Computed values

OH-terminated amorphous HfO$_{2}$ (6.7 OH nm⁻²), acetone adsorbed, in-plane cell area 1.19 nm² by transition-state theory on rev-vdW-DF2//r²SCAN+rVV10 (remark: not checked against measurements; one patch of a glass that a learned potential made) -> activation energy of non-dissociative desorption at 250 °C (Arrhenius) 0.78 eV, log10[k$_{des}$,mol (s⁻¹)] at 150 °C 7.9, log10[k$_{des}$,mol (s⁻¹)] at 250 °C 9.7, log10[k$_{des}$,mol (s⁻¹)] at 350 °C 10.9, log10[k$_{des}$,mol (s⁻¹)] at 450 °C 11.7